{"compound": "TaRh2Ni", "space_group": "I4/mmm, no. 139", "system": "neutral Ni vacancy defect (Vac_Ni), 32-atom cell, from the pure elements", "method": "SevenNet-0 (machine-learned potential)", "E_form [eV]": 1.5}
{"compound": "TiCu9In2", "space_group": "C2/m", "system": "neutral Ti-on-In antisite, 36-atom cell, from the pure elements", "method": "PET-MAD-S 1.6 (machine-learned potential)", "E_form [eV]": -0.5}
{"compound": "CdHg3Te4", "space_group": "P-4m2", "system": "neutral Hg vacancy (site 2 of 2), 32-atom cell, from the pure elements", "method": "HSE06", "remark": "doubtful: it includes the strain energy of another functional's geometry", "E_form [eV]": 2.3}
{"compound": "MnPdCu4", "space_group": "F-43m, no. 216", "system": "neutral Cu vacancy defect (Vac_Cu), 24-atom cell, from the pure elements", "method": "HSE06", "remark": "doubtful: it includes the strain energy of another functional's geometry", "E_form [eV]": 0.5}
{"compound": "In3Ga3Al2P8", "space_group": "Pmm2, no. 25", "system": "neutral Al on the In site (Al_In) (site 2 of 2), 64-atom cell, from the pure elements", "method": "PET-MAD-S 1.6 (machine-learned potential)", "E_form [eV]": -0.8}
{"compound": "MgZn6O7", "space_group": "R3m, no. 160", "system": "neutral O vacancy defect (Vac_O) (site 5 of 7), 42-atom cell, from the pure elements", "method": "r²SCAN+D3(BJ)", "E_form [eV]": 4.2}
{"compound": "VNi5In", "space_group": "P4/mmm, no. 123", "system": "neutral Ni vacancy defect (Va_Ni) (12-fold site), 28-atom cell, from the pure elements", "method": "r2SCAN", "E_form [eV]": 1.9}
{"compound": "Ga6AlAs6Sb", "space_group": "R3m", "system": "neutral Ga interstitial, 42-atom cell, from the pure elements", "method": "SevenNet-0 (machine-learned potential)", "E_form [eV]": 1.6}
{"compound": "Ru3CoAl4", "space_group": "P4/mmm, no. 123", "system": "neutral Al vacancy defect (Vac_Al) (8-fold site), 32-atom cell, from the pure elements", "method": "r²SCAN+SOC", "E_form [eV]": 4.7}
{"compound": "InBi4Te7", "space_group": "P-3m1, no. 164", "system": "neutral Bi vacancy defect (Vac_Bi) (site 1 of 2), 36-atom cell, from the pure elements", "method": "LDA", "remark": "doubtful: it includes the strain energy of another functional's geometry", "E_form [eV]": 1.3}
{"compound": "WTi2IrO8", "space_group": "Cmm2, no. 35", "system": "neutral O vacancy defect (Vac_O) (site 4 of 4), 24-atom cell, from the pure elements", "method": "optB88-vdW", "remark": "doubtful: it includes the strain energy of another functional's geometry", "E_form [eV]": 4.7}
{"compound": "Cd3Zn3S5Se", "space_group": "P1, no. 1", "system": "neutral Zn on the Cd site (Zn_Cd) (next to 4 S), 24-atom cell, from the pure elements", "method": "PBEsol", "remark": "doubtful: it relaxed to a cell whose proportions differ from the given one's by over 8%", "E_form [eV]": -0.4}
{"compound": "CdZnGeO4", "space_group": "I212121, no. 24", "system": "neutral Ge vacancy defect (Vac_Ge), 28-atom cell, from the pure elements", "method": "vdW-DF-cx", "remark": "doubtful: it includes the strain energy of another functional's geometry", "E_form [eV]": 10.1}
{"compound": "Nb3Mo3CN5", "space_group": "P3m1", "system": "neutral Nb vacancy (site 3 of 3), 48-atom cell, from the pure elements", "method": "HSE06", "remark": "doubtful: it includes the strain energy of another functional's geometry", "E_form [eV]": 1.6}
{"compound": "VNbCSn", "space_group": "P-6m2, no. 187", "system": "neutral Nb vacancy defect (Va_Nb), 32-atom cell, from the pure elements", "method": "HSE06", "remark": "doubtful: it includes the strain energy of another functional's geometry", "E_form [eV]": 2.9}
{"compound": "Ge4SSe3", "space_group": "Pm, no. 6", "system": "neutral S vacancy defect (Vac_S) (site 1 of 2), 32-atom cell, from the pure elements", "method": "LDA", "E_form [eV]": 2.6}
{"compound": "Mn2RuZnN", "space_group": "P4/mmm", "system": "neutral N vacancy, 40-atom cell, from the pure elements", "method": "r²SCAN+rVV10", "remark": "doubtful: it includes the strain energy of another functional's geometry", "E_form [eV]": 0.6}
{"compound": "Mo2V2Se7Te", "space_group": "Cm, no. 8", "system": "neutral vanadium self-interstitial, 24-atom cell, from the pure elements", "method": "r²SCAN+rVV10", "remark": "doubtful: it includes the strain energy of another functional's geometry", "E_form [eV]": 0.5}
{"compound": "Li4RuH6", "space_group": "R-3c", "system": "neutral Li vacancy (6-fold site), 44-atom cell, from the pure elements", "method": "PBEsol", "E_form [eV]": 2.8}
{"compound": "FeCoNi4S8", "space_group": "I-4m2", "system": "neutral S vacancy (next to 1 Fe and 3 Ni), 28-atom cell, from the pure elements", "method": "r²SCAN+rVV10", "remark": "doubtful: the cells may be in different spin or electronic states, so their differences needn't come from the stated change", "E_form [eV]": 1.2}
{"compound": "SnSi7", "space_group": "P21/m, no. 11", "system": "neutral Si vacancy defect (Vac_Si) (site 6 of 7), 32-atom cell, Si-rich", "method": "HSE06", "remark": "doubtful: it includes the strain energy of another functional's geometry", "E_form [eV]": 3.1}
{"compound": "La2Ir4RhGe3", "space_group": "P-4m2, no. 115", "system": "neutral La on the Ir site (La_Ir) (site 3 of 3), 30-atom cell, from the pure elements", "method": "PET-OMAD-S (machine-learned potential)", "E_form [eV]": 0.8}
{"compound": "NbWRu2O8", "space_group": "Pmmm", "system": "neutral O vacancy (next to 2 Ru and 1 W), 36-atom cell, from the pure elements", "method": "PBEsol", "E_form [eV]": 4.3}
{"compound": "Mn2SnF6", "space_group": "P-31m, no. 162", "system": "neutral Mn vacancy defect (Vac_Mn), 27-atom cell, from the pure elements", "method": "r2SCAN", "E_form [eV]": 2.4}
{"compound": "TaMoIr2Co4", "space_group": "Amm2, no. 38", "system": "neutral Ir vacancy defect (Vac_Ir), 32-atom cell, from the pure elements", "method": "LDA", "remark": "doubtful: it includes the strain energy of another functional's geometry", "E_form [eV]": 3.8}
{"compound": "MoMnCo2", "space_group": "P4/mmm", "system": "neutral H interstitial, 32-atom cell, from the pure elements", "method": "PBEsol", "E_form [eV]": -0.3}
{"compound": "CaAgZn4", "space_group": "F-43m, no. 216", "system": "neutral Zn vacancy defect (Vac_Zn), 24-atom cell, from the pure elements", "method": "PBEsol", "E_form [eV]": 0.3}
{"compound": "Ba2Zn3In2", "space_group": "C2/m, no. 12", "system": "neutral Ba vacancy defect (Vac_Ba), 28-atom cell, from the pure elements", "method": "SevenNet-0 (machine-learned potential)", "E_form [eV]": 2.1}
{"compound": "Sn2Se3", "space_group": "R-3m, no. 166", "system": "neutral Sn vacancy defect (Vac_Sn), 35-atom cell, Sn-rich", "method": "HSE06+D3(BJ)", "remark": "doubtful: it includes the strain energy of another functional's geometry", "E_form [eV]": 1.4}
{"compound": "V14WMo", "space_group": "Cmmm, no. 65", "system": "neutral W on the vanadium site (W_V) (site 2 of 6), 32-atom cell, from the pure elements", "method": "HSE06", "remark": "doubtful: it includes the strain energy of another functional's geometry", "E_form [eV]": -0.1}
{"compound": "WMo2Al", "space_group": "P42/mmc", "system": "neutral Mo vacancy, 32-atom cell, from the pure elements", "method": "r2SCAN", "E_form [eV]": 3.8}
{"compound": "RbAgPtF6", "space_group": "P312, no. 149", "system": "neutral interstitial Li (Li_i), 27-atom cell, from the pure elements", "method": "HSE06", "remark": "doubtful: it includes the strain energy of another functional's geometry", "E_form [eV]": -1.5}